Computed values

r2SCAN+D3(BJ) gives beta-LiPb a calculated bandgap of 0.00 eV.